DFT results

compound, symmetry, system, functional, remark, result
Ir₄P₄STe₃, #146, (0001)-plane biaxial strain: +3%, HSE06 hybrid DFT, -, theoretical VBM–CBM gap 1.5 eV
Co₄Fe₃Ga, #123, -, optB88-vdW, doubtful: it includes the strain energy of another functional's geometry, enthalpy of formation -0.1 eV per atom